According to DFT (PBE), Pb2ScPS6 [Fm-3m, #225] (external pressure of 8 GPa) has a density of states within about 0.2 eV of the Fermi level of 0.373 states/eV per atom. At the HSE06@PBE level, BaGa2As2 [P21/c] (-4.5% biaxial strain in the (010) plane) shows a calculated smallest direct gap of 1.844 eV. At the GLLB-SC level, SrGeCl4 [P4/nmm] shows a mean electron mass of 0.60 m_e. At the DFT (PBEsol) level, CoNiCu intermetallic [P3m1, #156] (-2% [1-100] uniaxial strain) shows a density of states within about 0.2 eV of the Fermi level of 1.110 states/eV per atom, a mean Fermi velocity of 2.966 10⁵ m/s, a spin polarisation near the Fermi level of -68.13 % and a largest spin moment on one atom of 1.623 μB.